DFT results

PBEsol gives Mn4GeS8 (001) (space group F-43m) (t_film = 4.6 Å) a net magnetic moment μ of 0.4 μB/atom.
LDA gives Vac_{Nb}^0 in ordered Ta0.5Nb0.5N (space group P-3m1) (calculated in a cell of 36 atoms) a N(E) within ~0.4 eV of E_F of 0.338 states/eV per atom.
HSE06 predicts that a neutral C vacancy (next to 2 Ta and 4 Zr) in Zr2Ta2WC5 (space group C2/m) (30-atom cell) has a N(E) within ~0.4 eV of E_F of 0.257 states/eV per atom.
PBEsol predicts that Ga substituting for Ge in ThGe (space group Fm-3m) (1 in 16) has a N(E) within ~0.4 eV of E_F of 0.446 states/eV per atom.
MACE-MPA-0 (machine-learned potential) gives Nb6CuP2 (space group P-62m) a formation energy of -0.4 eV/atom.
r2SCAN gives MgCd3Se3Te (11-20) (space group P3m1) (t_film = 6.5 Å) a surface energy of 0.3 J m⁻².
HSE06 predicts that SrRh2Ga2 (100) (space group P4/nmm) (t_film = 6.5 Å) (remark: doubtful: it includes the strain energy of another functional's geometry) has a surface energy of 1.2 J m⁻².
HSE06 predicts that In2Sn7 (0001) (space group P-31m) (t_film = 8.6 Å) (remark: doubtful: it includes the strain energy of another functional's geometry) has a surface energy of 0.3 J m⁻².
HSE06 predicts that Sc5Ag4In (110) (space group P4/mmm) (t_film = 7.2 Å) (remark: doubtful: it includes the strain energy of another functional's geometry) has a surface energy of 1.2 J m⁻².
r2SCAN gives ordered Ga0.2Al0.8N (100) (space group I-4) (t_film = 10.4 Å) an EA of 4.9 eV.
rev-vdW-DF2 gives Nb_{Ta} in TaVN (space group P3m1) (sublattice concentration 1/9) a N(E) within ~0.4 eV of E_F of 0.532 states/eV per atom.
HSE06 predicts that NbSe2 (niobium(IV) selenide) (space group P63/mmc) has a N(E) within ~0.4 eV of E_F of 0.523 states/eV per atom.
PBEsol predicts that Mg3ScNi4 (space group P4/mmm) has an atomic volume of 14 A^3/atom.
PET-MAD-S 1.6 (machine-learned potential) predicts that BaRuIrAs2 (space group I-4m2) (remark: without LO-TO splitting) has a highest optical phonon frequency at Γ of 247 1/cm.
HSE06 predicts that TiMo3Ga2C2 (space group P3m1) has a N(E) within ~0.2 eV of E_F of 0.306 states/eV per atom.
HISS predicts that RuCoCuAl (110) (space group F-43m) (t_film = 6.1 Å) (remark: doubtful: the cell's symmetry or starting geometry may have kept it from a lower structure) has an E_vac − E_F of 4.5 eV.
MACE-MPA-0 (machine-learned potential) predicts that a neutral Ga vacancy (site 3 of 5) in Ba2Ga7Sn (space group P-4m2) (30-atom cell, from the pure elements) has an E_f of 0.5 eV.
PBEsol gives a (10-11) thin film of LaZn2As2 (~10 Å thick, indexed on the ordered crystal's axes, outermost Zn replaced by Ga) a N(E) within ~0.2 eV of E_F of 0.261 states/eV per atom.
PBEsol predicts that Ba6Cu3Al2Ga19 (space group P1) (close pair) has a pair interaction energy (negative = attractive) of 0.154 eV.
HSE06 predicts that a (010)-oriented surface of ZnTe (zinc telluride) (space group Pmmn) (t_film = 13.2 Å) has a calculated E_gap of 2.4 eV. Experiment gives bulk ZnTe (F-43m) a band gap of 2.3 eV (300 K).
r2SCAN gives CaLaAuZn (110) (space group F-43m) (t_film = 5.2 Å) an average nearest-neighbor distance of 2.967 Å, a film thickness (nucleus to nucleus) of 3.036 Å and a shortest interatomic contact of 2.930 Å.
BEEF-vdW predicts that Hf3Ti2S5Se5 (space group Cm) (remark: doubtful: the gap is so narrow that the bands may be crossed or inverted) has a calculated E_gap of 0.1 eV.
HSE06 gives As_{Ge} in scheelite-type hafnium germanate (25% As-doped) (remark: doubtful: two programs disagree under PBEsol) an average distance from the impurity site to the 4 nearest atoms of 1.827 Å.
PBEsol predicts that a (110) thin film of ScNi (~9 Å thick, outermost Ni replaced by Pd) has an average nearest-neighbor distance of 2.677 Å, a vertical distance between the top and bottom atoms of 6.914 Å and a nearest-neighbor distance between a substituted site and the rest of the film of 2.669 Å.
HISS predicts that TiCo (100) (space group Pnma) (t_film = 7.8 Å) has a N(E) within ~0.2 eV of E_F of 0.467 states/eV per atom.
r2SCAN predicts that TaAsTe (100) (space group Immm) (t_film = 5.4 Å) has an average nearest-neighbor distance of 2.627 Å, a film thickness (nucleus to nucleus) of 4.361 Å and a shortest interatomic contact of 2.345 Å.
r2SCAN predicts that SrAuP (space group I-4m2) has a cell parameter a of 4.320 Å and a unit-cell edge length c of 14.98 Å.
r2SCAN predicts that Sn_{Zn} in Mg5Ag5Zn2 (space group C2/m) (sublattice concentration 1/6) has a cell parameter a of 7.986 Å, a lattice parameter b of 4.598 Å, a unit-cell edge length c of 12.34 Å, an average distance from the impurity site to the 11 nearest atoms of 2.995 Å and an atomic volume change ΔΩ/Ω_0 of 1.940 %.
HSE06 predicts that GaAl2AsSb2 (010) (space group Cm) (t_film = 6.4 Å) has an E_vac − E_VBM of 5.3 eV.
mBJ gives Ta_{W} (site 1 of 2) in Sr3WO6 (tristrontium tungstate) (space group R-3) (sublattice concentration 1/4) a total spin magnetic moment of the cell of 1 μ_B and a largest atomic spin magnetic moment of 0.155 μ_B.
BEEF-vdW predicts that MgCu2GeSe4 (100) (space group I-42m) (t_film = 11.4 Å) has an E_vac − E_VBM of 6.0 eV.
r2SCAN+D3(BJ)-ATM gives Sc3In2Te6 (110) (space group C2/m) (t_film = 17.8 Å) a calculated E_gap of 0.0 eV.